At the G₀W₀@r2SCAN + r2SCAN relaxation energies level, beryllium substituting for aluminum in YAl3N4 in Cm, no. 8 (an ordered alloy, on the 2a site with 4 N neighbours at a mean 1.92 Å) (remark: the carriers may be the host's own; a charge may not be stable; the host's gap may be too narrow; not converged with the cell's size; not checked against measurements) shows a (3+/2+) triple donor level above the valence band of 0.32 eV.
At the RPBE//r2SCAN+rVV10 level, the etch reaction PdCl2(s) + 2 Hhfac(g) → Pd(hfac)2(g) + 2 HCl(g) of bulk PdCl2 in Pnnm (remark: only r2SCAN+rVV10 has a lab check's verdict) shows an overall reaction energy, normalised to the number of atoms removed of 0.51 eV.
According to rev-vdW-DF2, CH2OH adsorbed on Mo(321) in the presence of 1.2 preadsorbed ethylbenzene molecules per nm² (1.67 nm² cell, PhEt: ethylbenzene) (remark: this method missed its lab check on clean surfaces; the clean surface's cell may differ in width) has an E_ads − E_ads(clean surface), positive if weaker of 0.07 eV.
According to HSE06 hybrid DFT, a single-atom Ni adsorbate on free-standing puckered GeS monolayer has a thermodynamically stable charge state with the Fermi level at mid-gap of 0.00 e, a most positive thermodynamically stable charge of 1 e and a lower limit of the stable charge-state range of -1 e.
At the r2SCAN meta-GGA level, a Ga atom (bonded to 4 O; 3.66 Å from the defect) at an O vacancy (charge 0; the missing O was bonded to 3 Ga; nearest metals Ga at 1.4 Å, Ga at 2.2 Å, Ga at 2.8 Å, Zn at 3.3 Å and Ga at 3.3 Å) in Ga-Zn-O in the amorphous phase (Ga:Zn at. ratio 2:1) (remark: not checked against measurements; a learned potential made the glass; with the core hole its sign may differ) shows an initial-state Ga 1s core-level binding energy shift relative to the Ga average in the defect-free film of -0.42 eV and an initial-state Ga 1s core-level binding energy shift relative to the same atom in the defect-free structure of -0.07 eV.
According to HSE06-D3(BJ)//r2SCAN+rVV10, the ligand transfer F* + SiBr4 → Br* + SiFBr3, which hands Br to a top Al atom (originally bonded to 4 F and 2 O) on AlOF (amorphous) (1.39 nm² cell) (remark: r2SCAN+rVV10 missed its lab check on barriers; a lower path may exist; one site of one small amorphous model; the barrier may be largely the molecule's release from another site; the starting site has a lower form) has an activation energy E_a, referenced to the adsorbed state of 1.42 eV, an energy of the TS referenced to the separated reactants of 0.65 eV and an E_a,rev (from the adsorbed products) of 0.75 eV.
At the HISS level, O-vacancy defect near the interface between HfO2 and GaN(0001) (3.3 Å into the amorphous HfO2 from interface 1, the Ga face, (0001), of GaN against HfO2, at a site bonded to 4 Hf, Fermi level at the VBM of GaN, against O2 molecules) (remark: one site in one model; not checked against measurements) shows an E_form(q = +1) of 3.56 eV and an E_form(q = -1) of 11.24 eV.
At the r2SCAN+rVV10 level, the reaction Ge-Se + H2 → Ge-H + H-Se of one molecule with one Ge-Se bond in GeSe in the amorphous state (at the bond with the lowest transition state found) (remark: barely checked against measurements; a learned potential made the glass; probably about 0.2 eV too low, to judge by coupled cluster on molecules; a higher saddle may lie on the way) shows a reaction barrier measured from the molecule's most stable state beside the bond of 0.83 eV.
According to r2SCAN+rVV10, a surface Ge atom (bonded to O and 2 Ge, and to F of the adsorbate; 1.7 Å below the adsorbate-free surface's top heavy atom) beside reacted ClF3 (split into ClF (with no bond to the surface) and 2 × F (on Ge)) on OH/H-terminated Ge(100)-(2×1) (one of each per dimer, all OH on the same side of the dimer row) (coverage 0.78 per nm²) (remark: other products may be lower) has a bond length d(Ge-O) of 1.77 angstrom, a Ge-Ge bond length (min) of 2.42 angstrom, a largest bonded Ge–Ge distance of 2.43 angstrom and a d(Ge–F_ads) of 1.80 angstrom.
According to r2SCAN+rVV10, an M-phase (P21/c) Hf0.5Zr0.5O2 (010) film with 6 layers of metal ions and vacuum on both sides (Hf and Zr in alternate planes, with 1 × (3 O replaced by 2 N) on each face per 27 Å² cell) (remark: not checked against measurements) has a mean d(M–O_4c) on the higher-E_vac face of 2.21 angstrom and a mean Bader charge q_B of oxygen with 4 cation neighbours at the face where the vacuum level is higher of -1.38 e.
At the r2SCAN meta-GGA level, the Σ9(221)[1-10] STGB in CsCl-type NiAl with W substituted for Al (1.35 solute atoms per nm²) (remark: not checked against measurements; a lower structure may exist) shows a lowest segregation energy relative to the same kind of site in bulk NiAl (negative if bound) of -0.78 eV.
According to r2SCAN meta-GGA, platinum substituting for cerium in ceria (CeO2) in Fm-3m, no. 225 (remark: the spin is unsure) has a Pt site-projected magnetic moment inside the PAW augmentation sphere, defect charge +3 of 0.36 μ_B.
At the RPBE on r2SCAN geometries level, cadmium substituting for silicon in Ni3Si in Pm-3m, no. 221 (rich limits set by the pure elements or spontaneous vacancies, ignoring other compounds) (remark: not checked against measurements) shows a solution energy of Cd under Ni-rich conditions, relative to bulk Cd of 0.91 eV and a solution energy of Cd under Si-rich conditions, relative to bulk Cd of 2.61 eV.
According to LAK with a full core hole on r2SCAN geometries, an O atom (neighbours Zn at 1.93 Å (which has 4 O), Zn at 1.96 Å (4 O), Zn at 1.99 Å (4 O), Zn at 2.28 Å (4 O)) in In-Zn-O in the amorphous phase (In:Zn at. ratio 1:5) (defect-free, quenched sample 4, 1 eV broadening, energy scale calibrated to ZnO's measured peak) (remark: such values missed their lab check; a learned potential made the glass) has an O K-edge XANES onset energy at σ = 0.25 Mb of 531.61 eV, a centre of gravity of the oxygen K-edge X-ray absorption spectrum over 528–548 eV of 538.75 eV, an energy of the 1st of 3 peaks in the oxygen K-edge X-ray absorption spectrum of 533.4 eV, an O K-edge XAS peak position (peak 2 of 3) of 538.0 eV and an energy of the 3rd of 3 absorption maxima at the oxygen K edge of 540.5 eV.
At the PBEsol on rescaled r2SCAN geometries level, an added nitrogen atom in amorphous W64B20N16 (mean over cells, without zero-point energy) (remark: not checked against measurements; a cell of the glass isn't fully settled; the settled glass's own saddles weren't calculated, which makes the barrier unsure; exchange with the host's own atoms wasn't searched, and may be easier; for H in metallic glasses such barriers are mostly above the measured ones; a learned potential made the glass) shows an activation energy Q_p for permeation from gaseous N2 on a per-atom basis of 1.00 eV.
At the rev-vdW-DF2 level, an ordered monolayer of the phosphonic acid C10H6F17O3P (R-PO(OH)2 → RPO3H* + H*, R = 1H,1H,2H,2H-perfluorodecyl, H* on a surface anion) on bare β-Ga2O3(010) (1.46 molecules per nm², 1 per cell) (remark: protons moved, so the layer isn't quite the equation's product) shows a number of tail bonds in the gauche conformation of 1 per cell, an average number of bonds to the surface of 2 per molecule and a bond length ⟨r(O_mol–Ga_surf)⟩ of 1.86 angstrom.
According to r2SCAN meta-GGA, an O atom (bonded to 1 In and 2 Ga; to 2 In and 2 Ga without the defect; 2.60 Å from the defect) at an O vacancy (charge +2; the missing O was bonded to 3 In and 1 Ga; nearest metals In at 2.1 Å, Ga at 2.2 Å, In at 2.3 Å, In at 2.6 Å and Ga at 3.4 Å) in In-Ga-O in the amorphous phase (In:Ga at. ratio 1:1) (remark: such values missed their lab check; a learned potential made the glass) has an oxygen-17 quadrupolar coupling C_Q of 4.96 MHz and an electric field gradient asymmetry parameter of 0.56.
According to HSE06 hybrid DFT, tin substituting for indium adjacent to magnesium substituting for indium in bixbyite In2O3 in Ia-3, no. 206 (charge +1, spin 1/2, on the In site with 6 O at a mean 2.18 Å and the In site with 6 O at a mean 2.19 Å, about C1 symmetry, nucleus: Mg with 6 O at 2.09 to 2.24 Å, part of the defect, 2.09 Å from the atom with the most spin) (remark: the isotropic part lacks core polarization) has a smallest-magnitude principal value of the ²⁵Mg hyperfine tensor of 3.46 MHz, an intermediate-magnitude principal value of the ²⁵Mg hyperfine tensor of 4.16 MHz and a ²⁵Mg principal hyperfine coupling constant of largest magnitude of 4.24 MHz.
According to ωB97M-V/SMD//B3LYP-D4, the aqueous cleavage of the Zr-O bond of Zr(OH)3-OZr(OH)3 (a cluster model of ZrO2) by acid hydrolysis with H3O⁺ (4 further explicit waters, etchant at 1 mol/L, hydrolysis) (remark: this method missed its lab check; includes the metal's uptake of water; the metal may hold too few waters; forms with a further bridge, which can be much lower, were left out) has a relative electronic energy of the pre-reactive complex (separated reactants set to zero) of -197.8 kJ mol⁻¹, a ΔE_elec(TS, Zr–O cleavage) vs. separated reactants of -140.8 kJ mol⁻¹ and an E_el(product complex) − E_el(separated reactants) of -169.9 kJ mol⁻¹.
According to PBE0-D3(BJ)//ωB97X-D3(BJ), the bimolecular gas-phase exchange SiCl2(CH2CH3)2 + Zn(C2H5)2 → SiCl(CH2CH3)3 + Zn(C2H5)Cl (remark: not checked against measurements) has a heat of reaction ΔH at 298 K of -68.3 kJ mol⁻¹.
At the r2SCAN meta-GGA level, Hf on Al's site in Ga3AlP4 in P-43m (an ordered alloy) shows a QTAIM charge of the Hf atom with the defect in the +1 charge state of 1.94 e, a QTAIM charge of the Hf atom with the defect in the 0 charge state of 1.77 e and a QTAIM charge of the Hf atom with the defect in the -1 charge state of 1.64 e.
According to DD-r2SCAN, carbon substituting for oxygen in alpha-Al2O3 in R-3c, no. 167 (net spin 0 μB at charge +6 and 1 μB at charge +5, in a metastable form at charge +6) (remark: it has rearranged away from the named sites; one charge is never the lowest (negative U); the same atoms are lower as another defect; an unsure charge correction; such values missed their lab check) has a Franck–Condon relaxation energy in charge state +6 after a vertical transition from charge state +5 of 2.59 eV, a Huang–Rhys S of the final charge state +6 after a vertical transition at the geometry of charge state +5 of 35, an effective mode energy in charge state +6, one-dimensional +6/+5 configuration coordinate of 70 meV, a Franck–Condon relaxation energy in charge state +5 after a vertical transition from charge state +6 of 2.69 eV, a Huang–Rhys S of the final charge state +5 after a vertical transition at the geometry of charge state +6 of 33 and an effective mode energy in charge state +5, one-dimensional +6/+5 configuration coordinate of 78 meV.
According to TASK, V_O defect in the interface region of GeO2 on Ge(110) (4.4 Å into the amorphous GeO2 from interface 1, at a site bonded to 2 Ge) (remark: one site in one model; one charge is only metastable; the same calculation in HSE06 missed its lab check) has an E_t − E_v (+2/+1), Ge of -0.49 eV, an E_t − E_v (+2/0), Ge of -0.99 eV and an E_t − E_v (+1/0), Ge of -1.48 eV.
According to r2SCAN on r2SCAN+rVV10 geometries, a C atom (in C2H6N; bonded to 3 H and N; one of 2 alike) of the adsorbed product of the step SiH(NMe2)3 → SiH(NMe2)2* + NMe2* on bare monoclinic HfO2(-111) (coverage 0.76 per nm²) (remark: the product may have lower forms) has a net Bader charge of the carbon atom in the ground state of 0.44 e, a final-state Bader charge of C, including the core-hole charge of -0.73 e, an adsorbate's uptake of Bader electrons in response to core ionisation (overstates the charge transfer) of 0.19 and a range of initial-state C 1s core-level shifts among like atoms (max − min) of 0.27 eV.
At the r2SCAN on HSE06 geometries level, copper substituting for hafnium in hafnon (HfSiO4) (charge -1, spin 1, about C2v symmetry, nucleus: Hf with 8 O at 2.12 to 2.29 Å, 3.45 Å from the atom with the most spin, mean of 2 alike) shows a net spin within the atom's Voronoi cell of 0.000 electrons.
According to r2SCAN molecular dynamics, one impact of a neutral 25 eV He atom on rearranged form of amorphous Si3N4 with F and NH (incident along the normal, aimed at a point 0.1 Å from the highest Si atom, on a line that passes 0.69 Å from F 0.6 Å above the top and 0.10 Å from Si 0.8 Å below the top, slab at 0 K, depths below the host's highest atom, negative above it) (remark: one trajectory, not a mean; a learned potential made the glass) has an instantaneous depth of the bombarding particle 11 fs into the trajectory of -0.61 angstrom, an instantaneous depth of the bombarding particle 13.3 fs into the trajectory of -0.40 angstrom, an instantaneous depth of the bombarding particle 23.9 fs into the trajectory of -0.06 angstrom, an instantaneous depth of the bombarding particle 36.4 fs into the trajectory of -0.57 angstrom, an instantaneous depth of the bombarding particle 44.9 fs into the trajectory of -1.48 angstrom and an instantaneous depth of the bombarding particle 56.1 fs into the trajectory of -2.69 angstrom.
At the r2SCAN+rVV10 level, the reaction La-O + HBr → La-Br + H-O of one molecule with one La-O bond in LaAlO3 in the amorphous state (at one 2.43 Å bond picked as typical, with the attacked La bonded to 8 O, and the leaving O to 4 La at angles of 103°, 105° and 110° to the bond) (remark: this method missed its lab check on reaction energies; a learned potential made the glass; other bonds change too; the search is unsure in glasses with a metal; the molecule falls apart with no barrier; the attacked bond doesn't fully break; includes a lasting rearrangement of the glass) shows a reaction free energy (25 °C, 1 bar of each gas) of 1.04 eV, a reaction free energy (400 °C, 1 bar of each gas) of 1.67 eV and a reaction free energy (900 °C, 1 bar of each gas) of 2.49 eV.
At the HSE06 on r2SCAN geometries level, an O atom (bonded to 2 In and 2 Ga at 1.91 to 2.32 Å) in In-Ga-O in the amorphous phase (In:Ga at. ratio 2:1) (defect-free, quenched sample 7) (remark: such values missed their lab check; a learned potential made the glass) shows an oxygen-17 quadrupolar coupling C_Q of 2.81 MHz.
At the rev-vdW-DF2 level, the band of the O-H stretch of weakly hydrogen-bonded OH bonded to Si (one mode per cell) at the reacting site before the step O-MoCl4* + SiH4 → O-MoHCl3* + SiH3Cl (earlier: MoCl5 binds at O-H and loses Cl as HCl) on α-cristobalite SiO2(101) surface with 4.9 single silanol groups per nm² (1.6 nm² cell) shows an average bond length for the stretching mode of 0.979 angstrom.
At the ωB97M-V/SMD//B3LYP-D4 level, the aqueous cleavage of the Ti-O bond of Ti(OH)3-OSi(OH)3 (a cluster model of a silicate of Ti) by acid hydrolysis with H3O⁺ (3 further explicit waters, etchant at 1 mol/L, hydrolysis) (remark: this method missed its lab check; the change with temperature is unreliable; the metal has fewer neighbors than in many solids, so may react far more easily than its film; the metal may hold too few waters; ωB97M-V's barriers on metals are below measured ones; forms with a further bridge, which can be much lower, were left out) shows a Gibbs free energy barrier at 80 °C (largest rise from the reactants or any preceding minimum) of 37.9 kJ mol⁻¹, a log10 of the per-bond transition state theory rate in s⁻¹ at 80 °C in 1 M etchant of 7.3, a Gibbs free energy barrier at 160 °C (largest rise from the reactants or any preceding minimum) of 55.6 kJ mol⁻¹ and a log10 of the per-bond transition state theory rate in s⁻¹ at 160 °C in 1 M etchant of 6.3.
According to LAK on r2SCAN geometries, an O atom (bonded to 2 Ga and 1 Zn; 3.30 Å from the defect) at an O vacancy (charge 0; the missing O was bonded to 2 In and 2 Ga; nearest metals Ga at 1.8 Å, In at 1.9 Å, Ga at 2.4 Å, In at 2.6 Å and Ga at 3.4 Å) in reduced-density amorphous InGaZnO4 (ρ = 5.53 g cm⁻³) (remark: such values missed their lab check; a learned potential made the glass) has an oxygen-17 quadrupolar coupling C_Q of 4.02 MHz.
At the r2SCAN+rVV10 with HSE06 band edges level, the platinum interstitial in 3R-InSe (in the growth that favours it most, with chemical potentials relative to the elements of -0.62 eV for Pt) (remark: a lower state may be missing; the defect may not keep this charge in a larger cell; not checked against measurements) shows a formation energy in the +2 charge state with the Fermi level at the valence band maximum of 1.29 eV.